Simulation summary

Calculations on the (110) surface of zinc blende BP (F4̄3m) (11.2 Å thick) with r2SCAN+D3(BJ) yield a CBM depth below vacuum of 5.27 eV.
Calculations on Sn substituting for In in H2InCrO4 (Pm) (1 in 4) with PBE (remark: doubtful: the moment doesn't fit the electron count, so bands are partly filled on this k-mesh) yield a total spin magnetic moment of the cell of 11.67 μ_B and a largest on-site spin moment of 2.830 μ_B.
Calculations on In₃ScO₆ (R3) with SevenNet-l3i5 (machine-learned potential) yield an atomic volume of 12.9 Å3/atom.
Calculations on the (112̄0) surface of CdPbSSe (R3m) (10.4 Å thick) with PBE yield a CBM depth below vacuum of 3.62 eV.
With optB86b-vdW, we obtain for a (010)-oriented slab of Al₂Ba₃Si₂ (~10 Å thick) a work function Φ of 2.94 eV.
With PBEsol, we obtain for a (110)-oriented slab of SiO₂ (~11 Å thick) an ionization potential (IP) of 8.17 eV.
With vdW-DF, we obtain for a neutral Cd vacancy (site 2 of 2) in Cd2Zn3S4Se (Cm) (30-atom cell) (remark: doubtful: the moment doesn't fit the electron count, so bands are partly filled on this k-mesh) a total spin magnetic moment of the cell of 1.181 μ_B and a largest on-site spin moment of 0.273 μ_B.
Calculations on SnZnMgGeO₆ (R3) with MACE-MPA-0 (machine-learned potential) yield an alloy formation enthalpy from the R3 parent compounds MgZnSn₂O₆ and MgZnGe₂O₆ of 19.33 meV/atom.
With r2SCAN+D3(BJ)-ATM, we obtain for tin-site bismuth (Bi_Sn) in SnGe₂O₆ (C2) (1 out of 4) a total spin magnetic moment of the cell of 1 μ_B and a largest on-site spin moment of 0.199 μ_B.
With PBE, we obtain for tellurium-site antimony (Sb_Te) (site 4 of 4) in Cd₅SeTe₄ (R3m) (with 8.33% antimony) a cell parameter a of 4.610 Å, a cell parameter along the c axis of 56.72 Å, an average nearest-neighbor distance at the 4-coordinate dopant site of 2.792 Å and a change in cell volume per atom of -0.267 %.
Calculations on Ca₂NI (R3̄m) with PBEsol yield an atomic volume of 22.1 Å3/atom.
With LDA, we obtain for a 2D form of InAl₅Te₃Se₃ a calculated band gap of 1.57 eV.
Calculations on the neutral silicon vacancy (V_Si) (next to 2 Hf, 6 Si and 2 Ti) in TiHfSi₄ (Amm2) (biaxial ε∥ = -2.4%, (010) plane in the ordered lattice's basis, cell size 30 atoms) with PBE yield a DOS within ~0.4 eV of EF of 0.304 states/eV per atom.
With PBEsol, we obtain for a (0001)-oriented slab of SnFe₃ (thickness ≈ 8 Å, Ga substituted for the outermost Sn) a work function Φ of 4.78 eV.
Calculations on the (001) surface of Ge4Si (C2/m) (11.0 Å film, hydrogen-capped) with HSE06@PBE yield an ionization potential (IP) of 5.11 eV.
With r2SCAN+D3(BJ), we obtain for gallium-site germanium (Ge_Ga) (site 2 of 4) in Ga₄TeSe₂S (P3m1) (1 out of 16) a substitutional energy of 1.84 eV.
With MEAM (force field), we obtain for a neutral Co interstitial in Co (Fm-3m) (27-atom cell, from the pure elements) a ΔEf of 4.28 eV.
With r2SCAN, we obtain for the (001) surface of W2MoSi6 (Immm) (19.4 Å film) a DOS within ~0.2 eV of EF of 0.319 states/eV per atom.
Calculations on Ga substituting for Si in willemite-II Si3N4 (I-43d) (1 in 12) with SCAN (remark: doubtful: it includes the strain energy of another functional's geometry) yield a substitutional energy of 3.31 eV.
With PET-OMat-S (machine-learned potential), we obtain for AuRu₇ (Pmm2) (distant dopant pair) an E_int of the pair (< 0 for attraction) of 0.315 eV.
Calculations on the (112̄0) surface of FeZnTe₂ (P3̄m1) (4.2 Å thick) with PBE (remark: doubtful) yield a work function Φ of 4.38 eV.
Calculations on a 2D form of Ge₂SSe (P2₁/m) (N = 3 layers) with r2SCAN yield a CBM depth below vacuum of 3.57 eV.
Calculations on 3C-GeC with PBEsol (remark: doubtful: it includes the strain energy of another functional's geometry) yield a ΔE_mix vs. Fd3̄m C and Fd3̄m Ge of 466.8 meV/atom.
With PBEsol, we obtain for the (112̄0) surface of ZnHg₄Te₅ (R3m) (4.5 Å thick) a CBM depth below vacuum of 3.64 eV.